Calculated properties

r²SCAN gives Ru solute at the Σ13 (510)/[001] symmetrical tilt grain boundary of bcc Mo (0.76 nm² per solute atom) (remark: not checked against measurements) a free-surface segregation energy from a substitutional site in bulk Mo (negative if bound) (solute left where the cleavage finds it) of -1.11 eV.